Crystal & Symmetry & Functional & Remark & Mixing enthalpy with respect to Fm-3m CaF$_2$ and Fm-3m MgF$_2$ [meV atom⁻¹] \\
\hline
cubic Ca$_3$MgF$_8$ & Pm-3m & LDA & doubtful: it includes the strain energy of another functional's geometry & 27.85 \\
cubic CaMg$_3$F$_8$ & Pm-3m & rSCAN & doubtful: it includes the strain energy of another functional's geometry & 39.70 \\